Computed values

compound & symmetry & functional & result \\
\hline
Rb2Cs2Au8AsP3 & C222 & r2SCAN & mean As–neighbor distance (4 nearest neighbors) 2.437 angstrom \\
monoclinic ordered Ga$_{0.4}$Al$_{0.6}$P$_{0.2}$Sb$_{0.3}$As$_{0.5}$ & No. 5 & HSE06 & mean As–neighbor distance (4 nearest neighbors) 2.467 angstrom; mean Sb–neighbor distance (4 nearest neighbors) 2.617 angstrom \\
GaAl4P2Sb2As & C2 & HSE06 & mean As–neighbor distance (4 nearest neighbors) 2.468 angstrom; mean Sb–neighbor distance (4 nearest neighbors) 2.612 angstrom \\
triclinic ordered AgGe$_{2}$As$_{1.5}$P$_{1.5}$ & No. 1 & r2SCAN & mean As–neighbor distance (4 nearest neighbors) 2.478 angstrom \\